{"formula": "interstitially incorporated B in amorphous TaC", "case": "relaxed from the largest voids, mean over sites", "xc": "r2SCAN", "remark": "a learned potential made the glass", "Bader charge of B (at the easiest hop's saddle) [e]": 0.92, "Bader volume of B (at the easiest hop's saddle) [Å³]": 6.3, "magnetic moment of B (at the easiest hop's saddle) [μB]": 0, "distance from B to its nearest atom (at the easiest hop's saddle) [Å]": 1.55}